Simulation summary

At the DFT (r2SCAN) level, the Al2O3/Nb3Si interface (remark: a learned potential made the glass) shows a work function of the metal surface exposed by separating the interface of 3.75 eV and a work of adhesion W_ad for rigid separation of 1.81 J m⁻².
According to DFT (r2SCAN), the ZrO2/Pd3Pt interface (remark: a learned potential made the glass) has a work function of the metal surface exposed by separating the interface of 4.85 eV and a work of adhesion W_ad for rigid separation of 1.20 J m⁻².
At the DFT (r2SCAN) level, the HfSiO4/Au3La interface (remark: a learned potential made the glass) shows a work function of the metal surface exposed by separating the interface of 2.59 eV and a work of adhesion W_ad for rigid separation of 1.54 J m⁻².
According to DFT (r2SCAN), Sc on amorphous ZrO2 (remark: a learned potential made the glass) has a work function of the metal surface exposed by separating the interface of 3.19 eV and a work of adhesion W_ad for rigid separation of 5.10 J m⁻².
According to DFT (r2SCAN), the HfSiO4/Ti3Tc interface (remark: a learned potential made the glass) has a work function of the metal surface exposed by separating the interface of 3.46 eV and a work of adhesion W_ad for rigid separation of 2.86 J m⁻².
At the DFT (r2SCAN) level, TlW on amorphous ZrO2 (remark: a learned potential made the glass) shows a work function of the metal surface exposed by separating the interface of 3.76 eV and a work of adhesion W_ad for rigid separation of 0.608 J m⁻².
At the DFT (r2SCAN) level, the HfO2/Be3Ru interface (remark: a learned potential made the glass) shows a work function of the metal surface exposed by separating the interface of 4.01 eV and a work of adhesion W_ad for rigid separation of 3.53 J m⁻².
At the DFT (r2SCAN) level, the HfO2/Lu3Y interface (remark: a learned potential made the glass) shows a work function of the metal surface exposed by separating the interface of 3.10 eV and a work of adhesion W_ad for rigid separation of 4.22 J m⁻².
According to DFT (r2SCAN), Sr3Pd on amorphous HfO2 (remark: a learned potential made the glass) has a work function of the metal surface exposed by separating the interface of 2.61 eV.
At the DFT (r2SCAN) level, the ZrO2/ScTi interface (remark: a learned potential made the glass) shows a work function of the metal surface exposed by separating the interface of 3.26 eV and a work of adhesion W_ad for rigid separation of 4.75 J m⁻².
According to DFT (r2SCAN), the Al2O3/HfNb interface (remark: a learned potential made the glass) has a work function of the metal surface exposed by separating the interface of 3.55 eV and a work of adhesion W_ad for rigid separation of 3.66 J m⁻².
According to DFT (r2SCAN), CaIr on amorphous HfO2 (remark: a learned potential made the glass) has a work function of the metal surface exposed by separating the interface of 2.78 eV and a work of adhesion W_ad for rigid separation of 2.85 J m⁻².
At the DFT (r2SCAN) level, the HfO2/Ta3Ni interface (remark: a learned potential made the glass) shows a work function of the metal surface exposed by separating the interface of 4.05 eV and a work of adhesion W_ad for rigid separation of 3.33 J m⁻².
According to DFT (r2SCAN), the HfO2/Al3Zr interface (remark: a learned potential made the glass) has a work function of the metal surface exposed by separating the interface of 4.11 eV and a work of adhesion W_ad for rigid separation of 1.89 J m⁻².
According to DFT (r2SCAN), the Al2O3/Hf3Mn interface (remark: a learned potential made the glass) has a work function of the metal surface exposed by separating the interface of 3.44 eV and a work of adhesion W_ad for rigid separation of 3.67 J m⁻².
According to DFT (r2SCAN), the Al2O3/CrTi interface (remark: a learned potential made the glass) has a work function of the metal surface exposed by separating the interface of 3.57 eV and a work of adhesion W_ad for rigid separation of 3.88 J m⁻².
At the DFT (r2SCAN) level, the ZrO2/NbSi3 interface (remark: a learned potential made the glass) shows a work function of the metal surface exposed by separating the interface of 4.67 eV and a work of adhesion W_ad for rigid separation of 1.64 J m⁻².
At the DFT (r2SCAN) level, Zr3Si on amorphous HfO2 (remark: a learned potential made the glass) shows a work function of the metal surface exposed by separating the interface of 3.35 eV and a work of adhesion W_ad for rigid separation of 3.27 J m⁻².
According to DFT (r2SCAN), the ZrO2/Os3Ir interface (remark: a learned potential made the glass) has a work function of the metal surface exposed by separating the interface of 4.96 eV and a work of adhesion W_ad for rigid separation of 2.21 J m⁻².